Computed values

CsCl-type RhAl (+2% biaxial strain in the (111) plane, other dimensions held) was studied in r²SCAN, where its N(E) within ~0.2 eV of EF equals 0.293 states/eV per atom, its mean carrier speed at the Fermi energy equals 5.459 10⁵ m/s, its E_strained − E_unstrained equals 15.77 meV per atom and its average of the two in-plane principal stresses (tension taken as positive) equals 9.076 GPa. CaAuLi (space group #44) (at 6 GPa) was studied in r²SCAN, where its N(E) within ~0.2 eV of EF equals 0.442 states/eV per atom.